First-principles data

2H-WS2 [P63/mmc, #194], two-dimensional (2D) nanosheet, 3L / r²SCAN+D3(BJ) / average distance from each atom to its closest neighbor 2.406 angstrom / vertical height h between the lowest and highest atoms 15.56 angstrom / mean layer spacing 6.220 angstrom